Within HSE06 ΔSCF on r2SCAN geometries, a Ga atom (neighbours O at 1.82, 1.83, 1.84 and 1.85 Å; nearest metal Ga at 2.99 Å; 3.81 Å from the defect) at interstitial H (charge +1; as a hydroxyl; nearest metals Zn at 2.3 Å, Zn at 2.6 Å, Zn at 2.6 Å, In at 2.7 Å and In at 2.8 Å) in amorphous In-Ga-Zn-O (In:Ga:Zn = 1:1:2) (remark: not checked against measurements; a learned potential made the glass; without the cell's charged background, about 0.2 eV higher per unit of positive charge) is found to have a ΔE_B(Ga 2p) with respect to the pristine-film Ga average of -0.23 eV.

Within LC-ωPBE-D3(BJ)/SMD//B3LYP-D4, the oxidation of the Ge–H bond in the SiGe cluster model Ge(SiH3)(OH)2–H by HO2⁻ in water (etchant conc. 1 M, single-step oxidation, 3 added explicit H₂O) (remark: this method missed its lab check) is found to have a ΔG of the reactant complex vs. separated reactants (25 °C) of 14.7 kJ/mol, a G(TS) − G(separated reactants) at 25 °C for forming Ge-O and H-O while breaking Ge-H and O-O of 126.6 kJ/mol and a ΔG(separated reactants → product complex) at 25 °C of -367.7 kJ/mol.

Within r2SCAN+rVV10//rev-vdW-DF2, the reaction CH3C(C)CCH3* → CH3C(C)CCH2* + H* on Ru/Si-terminated CsCl-type RuSi(110) (remark: the same calculation in rev-vdW-DF2 missed its lab check) is found to have an activation energy (E_a) relative to the adsorbed reactant state of 0.63 eV.

Within ωB97M-V/SMD//B3LYP-D4, the second transition state in the aqueous cleavage of the Si-O bond of SiF3-OSi(CH3)3 (a cluster model of a silylated oxide or low-k film) by HF2⁻ (3 further explicit waters, etchant at 1 mol/L, associative path; at this point: Si-F forms and 4 H transfers) is found to have a Wiberg bond index of the Si–O bond to the leaving group of 0.63, an IAO net charge q(Si) of the central atom of 2.01 e, a q_IAO(leaving O) of -0.99 e and a Wiberg index for the partially formed Si-F bond of 0.14.

Within PBE0-D3(BJ)//ωB97X-D3(BJ), an intermediate of the gas-phase ligand exchange NbBr5 + BH3 → NbHBr4 + BH2Br (singlet, with both the old and the new bonds) (remark: not checked against measurements) is found to have an enthalpy relative to the separated reactants at 298 K of -88.0 kJ/mol.

atomic I adsorbed on Al-terminated Al3Ta(110) was studied in detailed balance with unit sticking on rev-vdW-DF2 (remark: this method missed its lab check on binding energies), where its log10 of the desorption rate constant in s⁻¹ at 200 °C equals -16.6, its log10 of the desorption rate constant in s⁻¹ at 300 °C equals -11.3 and its log10 of the desorption rate constant in s⁻¹ at 400 °C equals -7.6.

the reactant complex (RC) of the protolysis MoCl4(g) + CH3OH(g) → Mo(CH3O)Cl3(g) + HCl(g) (in the S = 1 spin state) was studied in ωB97X-D3(BJ), where its r(Mo–Cl) of the scissile bond equals 2.25 angstrom, its MBO of the Mo–Cl bond that breaks in the reaction equals 1.03, its r(H–O) of the scissile bond equals 0.97 angstrom, its MBO of the H–O bond that breaks in the reaction equals 0.94, its molybdenum–oxygen distance for the bond that the reaction forms equals 2.26 angstrom and its Mayer bond order for the molybdenum–oxygen bond established in the course of the reaction equals 0.28.

Si–O bond rupture in Si(OH)3-OH on reaction with H2SO4 in aqueous medium (3 additional explicit water molecules, 1 M preassociated etchant, associative pathway) was studied in PBE0-D3(BJ)/SMD//B3LYP-D4 (remark: this method missed its lab check), where its ΔG of the reactant complex vs. separated reactants (25 °C) equals 8.9 kJ/mol, its G(TS1) − ΣG(isolated reactants) at 25 °C (Si–O bond formation and 2 H transfers) equals 50.8 kJ/mol, its free-energy difference at 25 °C (first intermediate, an adduct, minus separated reactants) equals 44.2 kJ/mol, its ΔG(IM2) relative to isolated reactants (adduct, T = 25 °C) equals 45.7 kJ/mol, its ΔG of TS2 vs. separated reactants (Si–O cleavage, 25 °C) equals 49.8 kJ/mol and its ΔG(separated reactants → product complex) at 25 °C equals 16.2 kJ/mol.